Calculated properties

Within r2SCAN meta-GGA, orthorhombic PdAu3 (No. 25) is found to have a lattice constant a of 2.888 Å, a lattice constant b of 4.774 Å and a lattice constant c of 4.894 Å.

Within r2SCAN meta-GGA, tetragonal ordered Zr0.75Ti0.25N (No. 139) is found to have a volume of 12 Å³/atom.

Within r2SCAN+rVV10, tetragonal HfIrNi2Ge2 (No. 99) is found to have a calculated band gap of 0.0 eV.

Hf2Ta2GaSi (C2) was studied in r2SCAN meta-GGA, where its volume equals 18 Å³/atom.

rock-salt tantalum monocarbide (No. 225) was studied in HSE06 hybrid DFT, where its density of states within about 0.4 eV of the Fermi level equals 0.249 states/eV per atom.

Within DFT (PBEsol), GeSi2N4 (P21/m) is found to have a lattice constant a of 7.742 Å, a lattice constant b of 2.965 Å, a lattice constant c of 7.772 Å, a density of 3.959 g/cm³, a mean distance to the nearest neighbour of 1.749 Å and a β of the conventional cell of 119.6 °.

Within BEEF-vdW, Sn substituting for Mn in MnCo2Ge (Fm-3m) (1 in 8) (remark: doubtful: it includes the strain energy of another functional's geometry) is found to have a substitution energy of 2.0 eV.

monoclinic Au3In3S3Te2Se (No. 8) was studied in r2SCAN meta-GGA (remark: doubtful: this method may have relaxed the cell to another structure than the given one), where its energy of formation equals -0.3 eV/atom.

Within PET-MAD-S 1.6 (machine-learned potential), a Nb_V center (12-fold site) in tetragonal V5Sb4 (No. 87) (1 in 15) is found to have a substitution energy of -0.3 eV.

Within HSE06 hybrid DFT, a (11-20)-oriented surface of hexagonal RbZnP (No. 194) (4.1 Å film) is found to have an ionization energy of 3.1 eV.

A Fe_Pt center in tetragonal Y2Pt2Sn (No. 127) (1 in 12) was studied in HSE06 hybrid DFT (remark: doubtful), where its substitution energy equals 2.7 eV.

The (010) surface of CaMgNi2In4 (Amm2) (10.5 Å film) was studied in HSE06 hybrid DFT, where its calculated band gap equals 0.0 eV.

A (110) film of TiRh2Al3 (about 8 Å thick (on the ordered crystal's own axes), with Cu for the outermost Al) was studied in vdW-DF3-opt1, where its work function equals 4.7 eV.

A neutral Sr vacancy (11-fold site) in Sr2PdGe2 (C2/m) (30-atom cell) was studied in vdW-DF3-opt2, where its density of states within about 0.4 eV of the Fermi level equals 0.536 states/eV per atom.

Within CAM-B3LYP, a Sb_Ge center in rhombohedral MgSc2GeO6 (No. 146) (14.3% Sb) is found to have a calculated gap between filled and empty levels of 4.436 eV, a net spin moment of the cell of 1 μB and a largest spin moment on one atom of 0.355 μB.

A neutral O vacancy (next to 1 Cu) in Ba2CuO4 (I4/mmm) (35-atom cell, from the pure elements) was studied in MACE-MPA-0 (machine-learned potential), where its defect formation energy equals 0.9 eV.

Within PET-MAD-S 1.6 (machine-learned potential), the (100) surface of Pd2Au8Al (C2/m) (6.9 Å film) (remark: doubtful) is found to have a surface energy of 1.2 J/m2.

A (100)-oriented surface of monoclinic Ta6Nb5 (No. 12) (17.6 Å film) was studied in r2SCAN meta-GGA, where its mean distance to the nearest neighbour equals 2.768 Å, its distance between the film's outermost nuclei equals 16.72 Å and its shortest distance between two atoms equals 2.616 Å.

Within HSE06 hybrid DFT, tetragonal Zr2PdAl (No. 123) is found to have a density of states within about 0.2 eV of the Fermi level of 0.569 states/eV per atom.

A H_i^{0} center in trigonal GeSi3C3Sn (No. 156) (48-atom cell, from the pure elements) was studied in r2SCAN meta-GGA (remark: doubtful: the cells may differ in a second way, such as a distortion that only some of them made, so their differences needn't come from the stated change), where its defect formation energy equals 0.6 eV.

A V_Ba^{0} center in tetragonal BaLa2FeS5 (No. 140) (36-atom cell) was studied in vdW-DF2, where its net spin moment of the cell equals 18 μB and its largest spin moment on one atom equals 3.265 μB.

Within DFT (PBEsol), orthorhombic ordered Ba0.5Sr3.5PdAu3 (No. 42) is found to have a volume of 28 Å³/atom.

Within EV93, rhombohedral RbNdS2 (No. 166) is found to have a largest spin moment on one atom of 2.921 μB.

trigonal ordered Al0.5In0.5SiS3 (No. 149) was studied in DFT-LDA, where its energy of formation equals -0.8 eV/atom.

Within r2SCAN meta-GGA, a Bi_As center in tetragonal CuGa3As2Te2 (No. 115) (1 in 8) is found to have a substitution energy of 1.1 eV.

A slab cut parallel to the (311) plane of nickel disilicide (NiSi2) (about 15 Å thick) was studied in HSE06 hybrid DFT, where its work function equals 5.0 eV.

Within vdW-DF2, a (10-10)-oriented surface of hexagonal Laves phase ZrV2 (8.9 Å film) (remark: doubtful: it includes the strain energy of another functional's geometry) is found to have a surface energy of 1.8 J/m2.

A V_F^{0} center in rhombohedral Cs3RhF6 (No. 148) (30-atom cell, from the pure elements) was studied in WC (remark: doubtful: it includes the strain energy of another functional's geometry), where its defect formation energy equals 4.5 eV.

Within mBEEF, a neutral S interstitial in Li2US3 (C2/m) (36-atom cell) is found to have a net spin moment of the cell of 10 μB and a largest spin moment on one atom of 1.909 μB.

Within DFT-LDA, a V_In^{0} center in orthorhombic ordered In0.5Ga0.25Al0.25N (No. 38) (32-atom cell) is found to have a calculated gap between filled and empty levels of 0.000 eV.

Within DFT (PBEsol), a (110)-oriented surface of tetragonal Ba3SrCa2 (No. 123) (13.2 Å film) is found to have a surface energy of 0.4 J/m2.

A (010)-oriented surface of orthorhombic BaSrZnP2 (No. 36) (8.3 Å film) was studied in DFT (PBEsol), where its surface energy equals 0.7 J/m2.